CsFe6Co14Ga10 (P-4m2) by r2SCAN -> volume 14 Å³ per atom